When orthorhombic K2AuAs (space group Cmcm, orthorhombic) is calculated with r2SCAN, the crystallographic density D_x is 4.90 g/cc and the energy above the convex hull of competing phases is -56 meV/atom.
We ran r²SCAN+D4 on orthorhombic ZnGeClF3 (space group Pmn2_1, orthorhombic) and found that its V/N is 18.8 Å³ per atom.
When AuCN (space group R3m) is calculated with r²SCAN+D4, the calculated minimum direct energy gap is 3.37 eV.
When Se2Cl2 (space group P2/c) is calculated with r²SCAN+D4, the magnetic moment is 0.00 μB per atom.
When Ruddlesden-Popper SrLa2Al2O7 is calculated with r2SCAN, the crystallographic density D_x is 6.09 g/cc, the energy above the convex hull of competing phases is 5 meV/atom and the cohesive energy per atom is 6.57 eV/atom.
When orthorhombic Na5Bi4 (space group Immm, orthorhombic) is calculated with r²SCAN+rVV10, the V/N is 27.7 Å³ per atom.
We ran r2SCAN on orthorhombic MgGeAs (space group Cmcm, orthorhombic) and found that its crystallographic density D_x is 4.19 g/cc, its energy above the convex hull of competing phases is 338 meV/atom, its cohesive energy per atom is 2.94 eV/atom and its N(E_F) is 0.21 per eV per atom.
We ran PBEsol on hexagonal PdAs (space group P6_3/mmc, hexagonal) and found that its V/N is 17.1 Å³ per atom.